First-principles data

When Mg on In's site next to Se on P's site in zinc-blende InP (space group F-43m) (in its lowest form at each charge) is calculated with HSE06, the defect relaxation volume for q = 0 is 3.7 Å3, the rate of change of formation energy with (001) in-plane biaxial tensile strain at charge 0 is -15 meV/%, the strain sensitivity of the defect formation energy under [110] uniaxial tensile stress, signed minimum over orientations (q = 0) is -9 meV/% and the highest slope of formation energy vs. tensile strain among defect orientations, uniaxial stress along [110], charge 0 is -5 meV/%.
When Ga on Ge's site next to N on Ge's site in diamond-cubic Ge (space group Fd-3m) (in its lowest form at each charge) is calculated with HSE06, the V_rel (q = -2, EF = VBM) is -17.5 Å3, the Ω_rel for q = -2 with EF at the conduction-band minimum is -33.9 Å3, the lowest (most negative or least positive) strain derivative of the formation energy among defect orientations, (001) biaxial tension, charge state -2, Fermi level at the valence band maximum is 90 meV/%, the largest (most positive) strain derivative of the formation energy among defect orientations, (001) biaxial tension, charge state -2, Fermi level at the valence band maximum is 127 meV/%, the minimum ∂E_form/∂ε over orientations, uniaxial tension along [110] with lateral relaxation, charge state -2, Fermi level at Ev is -24 meV/% and the upper limit over orientations of the formation energy vs. tensile strain slope, uniaxial stress along [110], charge -2, Fermi energy at the valence band edge is 122 meV/%.
When a pair made of calcium replacing lanthanum and calcium replacing lanthanum (Ca_La–Ca_La) in rhombohedral AlLaO₃ (space group R-3c) (in its lowest form at each charge) is calculated with HSEsol (remark: rough, as the host's stress is far from linear; not checked against measurements), the V_rel (q = -1, EF = VBM) is -3.6 Å3 and the Ω_rel for q = -1 with EF at the conduction-band minimum is -1.8 Å3.
We ran r²SCAN on a pair made of bismuth at a substitutional site and carbon at a substitutional site (Bi_Si–C_Si) in c-Si (in its lowest form at each charge) and found that its defect relaxation volume for q = 0 is -5.9 Å3, its rate of change of formation energy with (001) in-plane biaxial tensile strain at charge 0 is 45 meV/%, its strain sensitivity of the defect formation energy under [110] uniaxial tensile stress, signed minimum over orientations (q = 0) is -19 meV/% and its highest slope of formation energy vs. tensile strain among defect orientations, uniaxial stress along [110], charge 0 is 62 meV/%.
When one extra Mo atom in Mo₃Si (space group Pm-3n) (having taken the site of one Si, which it pushed off) is calculated with r²SCAN, the relaxation volume in a 216-site supercell is 26.1 Å3 and the separation between the defect atom and its nearest Si neighbour is 2.41 Å.
When Lu on Hf's site next to Nb on Hf's site in monoclinic HfO2 (space group P21/c) (in its lowest form at each charge) is calculated with DD-r2SCAN (remark: not checked against measurements), the defect relaxation volume for q = 0 is 1.2 Å3, the rate of change of formation energy with (001) in-plane biaxial tensile strain at charge 0 is -17 meV/% and the strain coefficient of the formation energy for uniaxial stress along [100], tension positive, charge state q = 0 is -5 meV/%.
We ran HSE06 on a pair made of lanthanum replacing hafnium and the oxygen vacancy (La_Hf–V_O) in ordered Hf₀.₅Zr₀.₅O₂ (space group Pc) (an ordered alloy, in its lowest form at each charge) (remark: not checked against measurements) and found that its V_rel (q = -1, EF = VBM) is 10.1 Å3, its Ω_rel for q = -1 with EF at the conduction-band minimum is 8.4 Å3, its gradient of formation energy against tensile biaxial strain, (001) plane, charge -1, p-type limit (EF at VBM) is -177 meV/% and its slope of defect formation energy vs. tensile strain, uniaxial stress along [100], charge -1, Fermi level at the valence band edge is -30 meV/%.
We ran HSEsol on Sc on Al's site next to Y on Al's site in wurtzite AlN (space group P63mc) (in its lowest form at each charge) (remark: the pair may not be bound; not checked against measurements) and found that its V_rel (q = +1, EF = VBM) is 18.3 Å3, its Ω_rel for q = +1 with EF at the conduction-band minimum is 25.1 Å3, its gradient of formation energy against tensile biaxial strain, (001) plane, charge +1, p-type limit (EF at VBM) is -378 meV/%, its minimum ∂E_form/∂ε over orientations, uniaxial tension along [100] with lateral relaxation, charge state +1, Fermi level at Ev is -143 meV/% and its upper limit over orientations of the formation energy vs. tensile strain slope, uniaxial stress along [100], charge +1, Fermi energy at the valence band edge is -121 meV/%.
We ran r²SCAN on a pair made of sodium replacing magnesium and titanium replacing magnesium (Na_Mg–Ti_Mg) in rock salt MgO (in its lowest form at each charge) (remark: not checked against measurements) and found that its V_rel (q = +1, EF = VBM) is 5.5 Å3, its Ω_rel for q = +1 with EF at the conduction-band minimum is 15.3 Å3, its lowest (most negative or least positive) strain derivative of the formation energy among defect orientations, (001) biaxial tension, charge state +1, Fermi level at the valence band maximum is -85 meV/%, its largest (most positive) strain derivative of the formation energy among defect orientations, (001) biaxial tension, charge state +1, Fermi level at the valence band maximum is -71 meV/%, its minimum ∂E_form/∂ε over orientations, uniaxial tension along [110] with lateral relaxation, charge state +1, Fermi level at Ev is -44 meV/% and its upper limit over orientations of the formation energy vs. tensile strain slope, uniaxial stress along [110], charge +1, Fermi energy at the valence band edge is -23 meV/%.
We ran HSE06 on a pair made of fluorine replacing oxygen and germanium replacing aluminum (F_O–Ge_Al) in α-Al₂O₃ (space group R-3c) (in its lowest form at each charge) (remark: not checked against measurements) and found that its defect relaxation volume for q = 0 is 11.6 Å3, its rate of change of formation energy with (001) in-plane biaxial tensile strain at charge 0 is -353 meV/%, its strain sensitivity of the defect formation energy under [100] uniaxial tensile stress, signed minimum over orientations (q = 0) is -142 meV/% and its highest slope of formation energy vs. tensile strain among defect orientations, uniaxial stress along [100], charge 0 is -112 meV/%.
When an interstitial nickel atom (Niᵢ) in hafnon (HfSiO₄) (in the lowest form on its migration path) is calculated with GGA-PBEsol (remark: not checked against measurements), the defect relaxation volume for q = 0 is 6.4 Å3.
We ran HSEsol on a pair made of aluminum replacing silicon and an interstitial hydrogen atom (Al_Si–Hᵢ) in sinoite (Si₂N₂O) (in its lowest form at each charge) (remark: the pair may not be bound; not checked against measurements) and found that its V_rel (q = -2, EF = VBM) is 12.3 Å3, its Ω_rel for q = -2 with EF at the conduction-band minimum is -6.6 Å3, its gradient of formation energy against tensile biaxial strain, (001) plane, charge -2, p-type limit (EF at VBM) is -152 meV/% and its slope of defect formation energy vs. tensile strain, uniaxial stress along [100], charge -2, Fermi level at the valence band edge is -103 meV/%.
We ran HSE06 on a pair made of zinc replacing indium and zirconium replacing indium (Zn_In–Zr_In) in cubic In₂O₃ (in its lowest form at each charge) (remark: not checked against measurements) and found that its V_rel (q = +1, EF = VBM) is -3.1 Å3 and its Ω_rel for q = +1 with EF at the conduction-band minimum is 2.9 Å3.
When interstitial La in cubic Y2O3 (space group Ia-3) (in the lowest form on its migration path) is calculated with GGA-PBEsol (remark: not checked against measurements), the V_rel (q = +3, EF = VBM) is 17.8 Å3 and the Ω_rel for q = +3 with EF at the conduction-band minimum is 30.1 Å3.
We ran HSE06 on interstitial Ar in CaF2 (space group Fm-3m) (in the lowest form on its migration path) (remark: not checked against measurements) and found that its defect relaxation volume for q = 0 is 22.5 Å3.
We ran DD-r2SCAN on a pair made of iron replacing gallium and zinc replacing gallium (Fe_Ga–Zn_Ga) in wurtzite GaN (space group P6₃mc) (in its lowest form at each charge) (remark: not checked against measurements) and found that its defect relaxation volume for q = 0 is 2.0 Å3, its rate of change of formation energy with (001) in-plane biaxial tensile strain at charge 0 is -12 meV/%, its strain sensitivity of the defect formation energy under [100] uniaxial tensile stress, signed minimum over orientations (q = 0) is -25 meV/% and its highest slope of formation energy vs. tensile strain among defect orientations, uniaxial stress along [100], charge 0 is 34 meV/%.
When Ag on Zn's site next to Na on Zn's site in zinc-blende ZnS (space group F-43m) (in its lowest form at each charge) is calculated with DD-r2SCAN (remark: the pair may not be bound; not checked against measurements), the V_rel (q = -2, EF = VBM) is 19.5 Å3, the Ω_rel for q = -2 with EF at the conduction-band minimum is -0.2 Å3, the lowest (most negative or least positive) strain derivative of the formation energy among defect orientations, (001) biaxial tension, charge state -2, Fermi level at the valence band maximum is -86 meV/%, the largest (most positive) strain derivative of the formation energy among defect orientations, (001) biaxial tension, charge state -2, Fermi level at the valence band maximum is -62 meV/%, the minimum ∂E_form/∂ε over orientations, uniaxial tension along [110] with lateral relaxation, charge state -2, Fermi level at Ev is -45 meV/% and the upper limit over orientations of the formation energy vs. tensile strain slope, uniaxial stress along [110], charge -2, Fermi energy at the valence band edge is -22 meV/%.
We ran DD-r2SCAN on Cl on O's site next to Zn on Cu's site in Cu2O (space group Pn-3m) (in its lowest form at each charge) (remark: not checked against measurements) and found that its defect relaxation volume for q = 0 is 4.3 Å3, its minimum dE_f/dε over defect orientations for biaxial tensile strain in the (001) plane, charge state 0 is -13 meV/%, its max. slope of formation energy vs. (001) biaxial tensile strain across orientational variants of the defect, charge 0 is -6 meV/%, its strain sensitivity of the defect formation energy under [110] uniaxial tensile stress, signed minimum over orientations (q = 0) is -58 meV/% and its highest slope of formation energy vs. tensile strain among defect orientations, uniaxial stress along [110], charge 0 is 51 meV/%.
When S on As's site next to a vacancy of Ga in CuAu-I ordered InGaAs2 (space group P-4m2) (an ordered alloy, in its lowest form at each charge) is calculated with r²SCAN (remark: not checked against measurements), the V_rel (q = -2, EF = VBM) is -15.9 Å3, the Ω_rel for q = -2 with EF at the conduction-band minimum is -46.7 Å3, the gradient of formation energy against tensile biaxial strain, (001) plane, charge -2, p-type limit (EF at VBM) is 95 meV/%, the strain coefficient of the formation energy (tension positive) for uniaxial loading along [100] of the tetragonal cell with free lateral relaxation, most negative or least positive over orientations, charge -2, Fermi level at EV is 34 meV/% and the maximum strain derivative of the defect formation energy over orientations, uniaxial tension along [100] of the tetragonal cell, charge state -2, Fermi level at the VBM is 60 meV/%.
When sulfur replacing oxygen (S_O) in rutile SnO₂ (space group P4₂/mnm) (in its lowest form at each charge) is calculated with DD-r2SCAN (remark: not checked against measurements), the defect relaxation volume for q = 0 is 12.7 Å3, the rate of change of formation energy with (001) in-plane biaxial tensile strain at charge 0 is -221 meV/%, the strain sensitivity of the defect formation energy under [100] uniaxial tensile stress, signed minimum over orientations (q = 0) is -67 meV/% and the highest slope of formation energy vs. tensile strain among defect orientations, uniaxial stress along [100], charge 0 is -21 meV/%.
We ran HSE06 on a pair made of scandium replacing silicon and vanadium replacing silicon in 4H-SiC (in its lowest form at each charge) (remark: not checked against measurements) and found that its defect relaxation volume for q = 0 is 11.3 Å3, its rate of change of formation energy with (001) in-plane biaxial tensile strain at charge 0 is -370 meV/%, its strain sensitivity of the defect formation energy under [100] uniaxial tensile stress, signed minimum over orientations (q = 0) is -151 meV/% and its highest slope of formation energy vs. tensile strain among defect orientations, uniaxial stress along [100], charge 0 is -136 meV/%.
When carbon diffusing interstitially in Ta₂N (space group P-31m) (at rest C takes a site of N and pushes that atom out, at the highest saddle for diffusion within the (001) plane, C next to 4 Ta) is calculated with r²SCAN (remark: rough, from a coarse k-mesh), the trace of the relaxation volume tensor is 6.5 Å3.
We ran r²SCAN on boron diffusing interstitially in ZrN (space group Fm-3m) (at rest B takes a site of N and pushes that atom out, at the highest saddle for diffusion in three dimensions, B next to 1 N) (remark: rough, from a coarse k-mesh) and found that its trace of the relaxation volume tensor is 11.0 Å3.
When N on As's site next to a vacancy of Ga in zinc-blende GaAs (space group F-43m) (in its lowest form at each charge) is calculated with DD-r2SCAN, the V_rel (q = -3, EF = VBM) is -31.0 Å3, the Ω_rel for q = -3 with EF at the conduction-band minimum is -85.5 Å3, the gradient of formation energy against tensile biaxial strain, (001) plane, charge -3, p-type limit (EF at VBM) is 166 meV/%, the minimum ∂E_form/∂ε over orientations, uniaxial tension along [110] with lateral relaxation, charge state -3, Fermi level at Ev is 55 meV/% and the upper limit over orientations of the formation energy vs. tensile strain slope, uniaxial stress along [110], charge -3, Fermi energy at the valence band edge is 108 meV/%.
We ran r²SCAN on interstitial P in RhSi (space group Pnma) (most stable site, P takes a site of Si and pushes that atom out, P next to 6 Rh and 2 Si, host Si displaced off the lattice sites) (remark: rough, from a coarse k-mesh) and found that its trace of the relaxation volume tensor is 14.8 Å3.
When Ga on Ge's site next to Si on Ge's site in rutile GeO2 (space group P42/mnm) (in its lowest form at each charge) is calculated with HSEsol (remark: not checked against measurements), the defect relaxation volume for q = 0 is -0.9 Å3.
We ran r²SCAN on one I atom captured by the N monovacancy in TaN (space group P-6m2) (I next to 6 Ta and 8 N) (remark: rough, from a coarse k-mesh) and found that its trace of the relaxation volume tensor is 21.0 Å3.
When an interstitial fluorine atom (Fᵢ) in Ta₂C (space group P-3m1) (most stable site, F next to 4 Ta) is calculated with r²SCAN (remark: rough, from a coarse k-mesh), the trace of the relaxation volume tensor is 8.3 Å3.
When a gallium-on-phosphorus antisite (Ga_P) in zinc blende GaP (space group F-43m) (in its lowest form at each charge) is calculated with DD-r2SCAN (remark: not checked against measurements), the V_rel (q = -2, EF = VBM) is 8.6 Å3, the Ω_rel for q = -2 with EF at the conduction-band minimum is 14.3 Å3, the gradient of formation energy against tensile biaxial strain, (001) plane, charge -2, p-type limit (EF at VBM) is -56 meV/% and the slope of defect formation energy vs. tensile strain, uniaxial stress along [110], charge -2, Fermi level at the valence band edge is -27 meV/%.
We ran DD-r2SCAN on a gallium-on-antimony antisite (Ga_Sb) in GaSb-I (in its lowest form at each charge) (remark: not checked against measurements) and found that its V_rel (q = -1, EF = VBM) is -9.5 Å3, its Ω_rel for q = -1 with EF at the conduction-band minimum is -32.7 Å3, its gradient of formation energy against tensile biaxial strain, (001) plane, charge -1, p-type limit (EF at VBM) is 37 meV/%, its minimum ∂E_form/∂ε over orientations, uniaxial tension along [110] with lateral relaxation, charge state -1, Fermi level at Ev is -3 meV/% and its upper limit over orientations of the formation energy vs. tensile strain slope, uniaxial stress along [110], charge -1, Fermi energy at the valence band edge is 39 meV/%.
When one Cl atom captured by the Nb monovacancy in Nb₄N₃ (space group I4/mmm) (the lowest of the inequivalent Nb sites, Cl next to 5 Nb and 8 N) is calculated with r²SCAN (remark: rough, from a coarse k-mesh), the trace of the relaxation volume tensor is 6.3 Å3.
We ran r²SCAN on F on O's site next to F on O's site in wurtzite BeO (space group P63mc) (in its lowest form at each charge) (remark: the pair may not be bound; not checked against measurements) and found that its V_rel (q = +2, EF = VBM) is 5.3 Å3, its Ω_rel for q = +2 with EF at the conduction-band minimum is 21.1 Å3, its gradient of formation energy against tensile biaxial strain, (001) plane, charge +2, p-type limit (EF at VBM) is -7 meV/%, its minimum ∂E_form/∂ε over orientations, uniaxial tension along [100] with lateral relaxation, charge state +2, Fermi level at Ev is -4 meV/% and its upper limit over orientations of the formation energy vs. tensile strain slope, uniaxial stress along [100], charge +2, Fermi energy at the valence band edge is 0 meV/%.